Simulation summary

- formation of neutral [Cu(NO<sub>3</sub>)(OH)(H<sub>2</sub>O)<sub>4</sub>] and H⁺ from the [Cu(NO<sub>3</sub>)(H<sub>2</sub>O)<sub>5</sub>]⁺ cation in water, ligand, in any protonation state: nitrate: ωB97M-V/SMD//B3LYP-D4 with no outer waters and a literature proton hydration energy (remark: this method missed its lab check; the method's mean absolute error on like measurements is 4.1 log units) negative base-10 logarithm of the acid dissociation constant at 25 °C 5.4, standard Gibbs energy of reaction (Δ<sub>r</sub>G°) at 25 °C 30.9 kJ/mol
- acid dissociation [Bi(CH<sub>3</sub>N<sub>5</sub>)(OH)(H<sub>2</sub>O)<sub>5</sub>]²⁺ ⇌ [Bi(CH<sub>3</sub>N<sub>5</sub>)(OH)<sub>2</sub>(H<sub>2</sub>O)<sub>3</sub>]⁺ + H<sub>2</sub>O + H⁺ in water, ligand, in any protonation state: 5-aminotetrazolate: ωB97M-V/C-PCM//B3LYP-D4 with no outer waters and a literature proton hydration energy (remark: the same calculation in ωB97M-V/SMD missed its lab check) negative base-10 logarithm of the acid dissociation constant at 25 °C -3.8
- the aqueous equilibrium [Sn(C2O4)(OH)2(H2O)2] ⇌ [Sn(C2O4)(OH)3(H2O)]⁻ + H⁺, ligand, in any protonation state: oxalate: ωB97M-V/SMD//B3LYP-D4 with no outer waters and a literature proton hydration energy (remark: this method missed its lab check; the method's mean absolute error on like measurements is 4.1 log units) negative base-10 logarithm of the acid dissociation constant at 25 °C -2.1, standard Gibbs energy of reaction (Δ<sub>r</sub>G°) at 25 °C -11.9 kJ/mol
- formation of neutral [Pt(C<sub>2</sub>H<sub>3</sub>O<sub>2</sub>)(OH)(H<sub>2</sub>O)<sub>2</sub>] and H⁺ from the [Pt(C<sub>2</sub>H<sub>3</sub>O<sub>2</sub>)(H<sub>2</sub>O)<sub>3</sub>]⁺ cation in water, ligand, in any protonation state: acetate: ωB97M-V/SMD//B3LYP-D4 with no outer waters and a literature proton hydration energy (remark: this method missed its lab check; the method's mean absolute error on like measurements is 4.1 log units) negative base-10 logarithm of the acid dissociation constant at 25 °C 1.2, standard Gibbs energy of reaction (Δ<sub>r</sub>G°) at 25 °C 6.8 kJ/mol
- the aqueous equilibrium [AsO2(H3SiO4)(OH)]⁻ ⇌ [AsO3(H3SiO4)]²⁻ + H⁺, ligand, in any protonation state: silicate: DLPNO-CCSD(T)/CBS//B3LYP-D4 plus ωB97M-V/SMD solvation with no outer waters and a literature proton hydration energy (remark: the same calculation in ωB97M-V/SMD missed its lab check; the method's mean absolute error on like measurements is 4.4 log units) negative base-10 logarithm of the acid dissociation constant at 25 °C 13.0
- the aqueous equilibrium [Sr(H3SiO4)(H2O)6]⁺ ⇌ [Sr(H3SiO4)(OH)(H2O)5] + H⁺, ligand, in any protonation state: silicate: ωB97M-V/SMD//B3LYP-D4 with 12 explicit outer waters (remark: this method missed its lab check; the method's mean absolute error on like measurements is 1.6 log units) negative base-10 logarithm of the acid dissociation constant at 25 °C 12.6, standard Gibbs energy of reaction (Δ<sub>r</sub>G°) at 25 °C 71.9 kJ/mol
- formation of [Ce(C<sub>3</sub>H<sub>2</sub>O<sub>4</sub>)<sub>2</sub>(OH)(H<sub>2</sub>O)<sub>2</sub>]²⁻ from [Ce(C<sub>3</sub>H<sub>2</sub>O<sub>4</sub>)<sub>2</sub>(H<sub>2</sub>O)<sub>4</sub>]⁻ in water with release of H<sub>2</sub>O and H⁺, ligand, in any protonation state: malonate: ωB97M-V/SMD//B3LYP-D4 with 12 explicit outer waters (remark: this method missed its lab check; the method's mean absolute error on like measurements is 1.6 log units) negative base-10 logarithm of the acid dissociation constant at 25 °C 13.6, standard Gibbs energy of reaction (Δ<sub>r</sub>G°) at 25 °C 77.7 kJ/mol
- aqueous equilibrium [Bi(C2H8NO)(OH)(H2O)5]³⁺ ⇌ [Bi(C2H7NO)(OH)(H2O)3]²⁺ + 2 H2O + H⁺, ligand, in any protonation state: ethanolamine: LC-ωPBE-D3(BJ)/SMD//B3LYP-D4 with no outer waters and a literature proton hydration energy (remark: the same calculation in ωB97M-V/SMD missed its lab check; the method's mean absolute error on like measurements is 4.1 log units) negative base-10 logarithm of the acid dissociation constant at 25 °C -3.1